First-principles data

compound; symmetry; case; method; remark; result
orthorhombic Pt-Co-Rh-Al compound PtCo3Rh2Al6; Amm2, orthorhombic; -; DFT-HSE06; doubtful; magnetization M 0.27 μB per atom
orthorhombic HgZn3STe3 (010); Amm2, orthorhombic; t_film = 17.0 Å; DFT-PBEsol; -; ionization energy 5.16 eV
trigonal magnesium palladium antimonide Mg2Pd3Sb (10-10); P-3m1, trigonal; t_film = 3.9 Å; DFT (LDA); doubtful: it includes the strain energy of another functional's geometry; specific surface energy 1.43 J/m²
monoclinic LaScGeO5; C2/c, monoclinic; -; DFT (LDA); doubtful: it includes the strain energy of another functional's geometry; formation energy from the elements -3.24 eV/atom
tetragonal lanthanum rhodium cobalt arsenide La2RhCo3As4; P-4m2, tetragonal; -; DFT-r2SCAN; -; "electronic density of states near the Fermi level (within about 0.4 eV) 0.562 states/eV per atom; spin polarization near EF -0.72 %; arithmetic mean of the Voigt and Reuss shear moduli 66.62 GPa; polycrystalline Young's modulus (Hill) 170.9 GPa; elastic stiffness c11 219.5 GPa; elastic stiffness c12 69.47 GPa"
monoclinic Zr-Ni-Cu compound Zr2NiCu (100); P2_1/m, monoclinic; t_film = 9.9 Å; vdW-DF-C09; doubtful: it includes the strain energy of another functional's geometry; specific surface energy 2.49 J/m²
Co2AgAl4; R-3m; (11-20) surface, 4.2 Å film; DFT-r2SCAN; -; magnetization M 0.47 μB per atom
hexagonal Ce-Pd-Cd compound CePdCd; P-62m, hexagonal; -; DFT-PBEsol; -; "electronic density of states near the Fermi level (within about 0.2 eV) 2.719 states/eV per atom; spin polarization near EF 57.02 %; max. atomic spin moment ms 0.505 μ_B"
monoclinic magnesium cadmium zinc sulfide Mg2Cd2ZnS5; Cm, monoclinic; substitutional copper on the zinc site (Cu_Zn), site fraction 1/5; DFT-r2SCAN; -; "cell spin magnetic moment 1 μ_B; max. atomic spin moment ms 0.453 μ_B"
tetragonal FeMoO4Cl; P4/nmm, tetragonal; 2D form, 2L; DFT-HSE06; not the ground state; conduction band minimum below the vacuum level 6.31 eV
orthorhombic barium lead hafnium oxide BaPbHf2O6; Amm2, orthorhombic; substitutional gallium on the lead site (Ga_Pb), site fraction 1/4; r²SCAN+rVV10; doubtful; computed largest energy gap near the Fermi level 1.450 eV
tetragonal Cs2GeI4 (100); I4/mmm, tetragonal; t_film = 14.5 Å; HSEsol; -; computed smallest valence-to-conduction band gap at the same k-point 1.498 eV
InGa5Sb3BiAs2; Pm; -; DFT-r2SCAN; -; computed E_gap 0.00 eV
monoclinic cesium silver sulfide CsAgS3 (110); C2/c, monoclinic; t_film = 10.3 Å; SCAN+rVV10; doubtful: a label or description may not fit the structure that was computed; conduction band minimum below the vacuum level 3.12 eV
rhombohedral cadmium indium oxide Cd3In2O6; R3m, rhombohedral; -; r²SCAN+D3(BJ); -; formation energy from the elements -1.46 eV/atom
tetragonal V-Pt compound V2Pt3; I4/mmm, tetragonal; neutral carbon in an interstitial position (C_i), 25-atom simulation cell, Pt-rich chemical potentials; DFT-HSE06; doubtful: it includes the strain energy of another functional's geometry; E_f 0.70 eV
monoclinic hafnium tantalum telluride HfTa2Te6; C2/m, monoclinic; -; rev-vdW-DF2; -; formation energy from the elements -0.47 eV/atom
monoclinic CdSbO2Cl (010); P2_1/m, monoclinic; t_film = 10.0 Å; DFT-PBEsol; -; ionization energy 5.95 eV
HfZr2S3Se3; Cm; -; PET-OMat-S+D3(BJ) (machine-learned potential); -; mean atomic volume 23.1 Å³ per atom
CrAlSe3; Cmc21; -; r²SCAN+rVV10; -; max. atomic spin moment ms 3.053 μ_B
tetragonal iron thallium sulfide Fe2TlS2; I4/mmm, tetragonal; neutral antisite sulfur on the thallium sublattice (S_Tl), supercell size: 25 atoms, reference: pure elements; PET-OMat-S (machine-learned potential); -; E_f -0.33 eV
orthorhombic palladium germanide Pd2Ge3 (001); Pnma, orthorhombic; t_film = 12.6 Å; DFT-HSE06; -; electronic density of states near the Fermi level (within about 0.2 eV) 0.246 states/eV per atom
wurtzite-stannite MgCu2SiS4; -; substitutional gallium on the copper site (Ga_Cu), 25% Ga-doped; DFT-HSE06; -; "lattice constant a 7.464 Å; lattice parameter b 6.845 Å; unit cell dimension c 6.262 Å; ⟨dNN⟩ (dopant site, 4-fold coordination) 2.739 Å; ΔV/V (per-atom volumes) 5.069 %"
monoclinic americium diiodide (001); P2_1/c, monoclinic; t_film = 15.2 Å; PBEsol+U; doubtful: it includes the strain energy of another functional's geometry; specific surface energy 0.30 J/m²
CaMgLa2; P4/mmm; (110) surface, 8.5 Å film; MVS; -; vacuum work function 2.85 eV
cubic Ta-Fe compound Ta3Fe; Pm-3n, cubic; neutral antisite tantalum on the iron sublattice (Ta_Fe), 32-atom simulation cell, Fe-rich chemical potentials; DFT-HSE06; doubtful: it includes the strain energy of another functional's geometry; E_f -1.02 eV
orthorhombic MnCr2TeO8; Cmmm, orthorhombic; neutral antisite manganese on the chromium sublattice (Mn_Cr), supercell size: 24 atoms, reference: pure elements; DFT-HSE06; "not the ground state; doubtful: it includes the strain energy of another functional's geometry"; E_f 1.36 eV
triclinic cadmium zinc telluride CdZnTe2; P1, triclinic; neutral zinc vacancy defect (Vac_Zn) (site 2 of 4), simulation box of 32 atoms; DFT-r2SCAN; -; "average outward movement of the atoms coordinating the defect site -0.127 Å; maximum change in position of a host atom 0.239 Å"
tetragonal Fe-Pd-Ni compound Fe4Pd4Ni (001); I4/mmm, tetragonal; t_film = 3.6 Å; DFT-r2SCAN; -; "mean NN distance 2.464 Å; separation of the film's two opposite outermost atomic planes 2.058 Å; closest atom–atom distance 2.388 Å"
orthorhombic titanium vanadium oxide Ti2VO6 (100); Pnnm, orthorhombic; t_film = 9.3 Å; DFT-HSE06; -; specific surface energy 0.97 J/m²
rhombohedral Hf-Ti-Ni compound HfTiNi2 (11-20); R-3m, rhombohedral; t_film = 8.3 Å; DFT-PBEsol; -; electronic density of states near the Fermi level (within about 0.2 eV) 0.978 states/eV per atom
monoclinic TaW3S4Se4; Pm, monoclinic; substitutional bismuth on the tungsten site (Bi_W) (site 3 of 3), site fraction 1/6; HSEsol; -; electronic density of states near the Fermi level (within about 0.4 eV) 0.301 states/eV per atom